With DFT (PBEsol), we obtain for orthorhombic Ta5Ru6Rh (Immm) a formation energy of -0.3 eV/atom.
Calculations on rhombohedral CsYS2 (R-3m) with r²SCAN+rVV10 yield a total magnetic moment per atom of 0.0 Bohr magnetons per atom.
With r2SCAN meta-GGA, we obtain for the (11-20) surface of LiIrGa (P63/mmc) a surface energy γ of 1.3 J/m².
Calculations on cubic LaMn3Fe4O12 (Im-3) with r²SCAN+U yield a bulk elastic modulus of 204 GPa.
With r²SCAN, with faces that a learned potential relaxed and DFT didn't, we obtain for triclinic Na4SeO5 (P-1) an energy of formation of a 5 nm nanocrystal based on surface slabs optimised with an ML potential instead of DFT of -1.419 eV/atom.
With r2SCAN meta-GGA, we obtain for orthorhombic Sc3Ir2Cu (Cmmm) a volume per atom of 17 Å3/atom.
With r²SCAN+rVV10, we obtain for cubic Pd3Bi2S2 (I2_13) (remark: another defect is cheaper) a minimum site-exchange energy of two unlike atoms of 2.97 eV.
Calculations on hexagonal NiPb (P6_3/mmc) with r2SCAN meta-GGA yield a volume per atom of 19 Å3/atom.
Calculations on tetragonal BaSr4Au2O8 (I4/mmm) (temperature: 300, carriers: electrons, doping: 19) with r2SCAN meta-GGA yield a P-wave modulus M as provided to AMSET of 151 GPa.
Calculations on CsCl-type ScIr (100) with r2SCAN meta-GGA yield a surface energy γ of 2.3 J/m².
With r²SCAN+rVV10, with faces that a learned potential relaxed and DFT didn't, we obtain for MnNb2O6 (Pbcn) an energy of formation of a 5 nm nanocrystal based on surface slabs optimised with an ML potential instead of DFT of -2.692 eV/atom.
With r²SCAN with spin-orbit coupling, we obtain for TlLuTe2 (R-3m) a Rashba character of the spin texture around the conduction band minimum in r²SCAN of 0.00 % and a valence-band-edge valley splitting calculated with r²SCAN of 0.000 meV.